| Crystal | Space group | System | Theory | Remark | Average DOS within approximately ±0.2 eV of the Fermi level [states/eV per atom] |
|---|---|---|---|---|---|
| HfZrCuSi4(001) slab | Cmcm, orthorhombic | 7.3 Å film | GGA-PBEsol | - | 0.448 |
| Rh5Ge3 | - | film, in (100) orientation,, about 14 Å thick, with Pt for the outermost Rh | optPBE-vdW | - | 0.628 |
| Ta3Mn(110) slab | P4/mmm, tetragonal | 4.4 Å film | r²SCAN | - | 0.984 |
| SnSi3CGe3 | R3m, rhombohedral | - | GGA-PBEsol | - | 0.042 |
| PdAg2(001) slab | I4/mmm, tetragonal | 17.8 Å film | r2SCAN+SOC | - | 0.342 |
| Hf2ZrN(100) slab | Cmmm, orthorhombic | 9.6 Å film | HSE | - | 0.434 |
| Zr8N3O2(110) slab | C2/m, monoclinic | 5.5 Å film | r2SCAN+D3(BJ)-ATM | - | 0.751 |
| NiBiTe(11-20) slab | P3m1, trigonal | 8.0 Å film | LDA | doubtful | 0.430 |